* AlN, B at the Al position adjacent to Li at the Al position, charge -1, spin 1/2, about C1 symmetry, nucleus: Al with 4 N at 1.86 to 1.96 Å, 1.96 Å from the atom with the most spin: DD-PBE0 on HSE06 geometries quadrupole coupling eQVzz/h of ²⁷Al 6.94 MHz, net spin on the atom (in its Voronoi cell) 0.001 electrons
* α-Al2O3, Cl at the O position adjacent to N at the O position, charge +1, spin 1/2, about C1 symmetry, nucleus: Al with 5 O at 1.85 to 2.00 Å and 1 N at 1.91 Å, 1.91 Å from the atom with the most spin: r2SCAN on HSE06 geometries quadrupole coupling eQVzz/h of ²⁷Al -5.50 MHz, net spin on the atom (in its Voronoi cell) 0.001 electrons